[PET-OMat-S (machine-learned potential)] (100)-oriented orthorhombic Cu₂Ni surface in Immm, 6.2 Å thick: surface energy γ = 1.95 J/m^2
[PBE] (001)-oriented C54 TiSi₂ surface in Fddd, 10.6 Å thick (remark: doubtful: it includes the strain energy of another functional's geometry): surface energy γ = 1.88 J/m^2
[LDA] (0001)-oriented beta-MoSi₂ surface, 11.0 Å thick (remark: doubtful: it includes the strain energy of another functional's geometry): surface energy γ = 2.35 J/m^2
[BLYP] (101̄1)-oriented rhombohedral Bi surface in R3̄m, 18.9 Å thick (remark: doubtful: it includes the strain energy of another functional's geometry): surface energy γ = 0.06 J/m^2 [measured: Bi (phase not stated): mean surface energy = 0.55 J/m² (523 K)]
[SevenNet-l3i5 (machine-learned potential)] (100)-oriented tetragonal NiRhAs surface in P4/nmm, 7.1 Å thick: surface energy γ = 1.17 J/m^2
[rigid-ion Morse (force field)] (010)-oriented monoclinic ZrSc₂CaO₆ surface in P2₁/c, 5.1 Å thick: surface energy γ = 1.22 J/m^2
[PET-OMAD-S (machine-learned potential)] (112̄0)-oriented AlB2-type HfB₂ surface in P6/mmm, 6.3 Å thick: surface energy γ = 3.46 J/m^2
[PBE] (0001)-oriented dhcp Al surface in P6₃/mmc, 6.9 Å thick (remark: doubtful: it includes the strain energy of another functional's geometry): surface energy γ = 0.78 J/m^2 [measured: Al (fcc, Fm-3m): mean surface energy = 1.14 J/m²]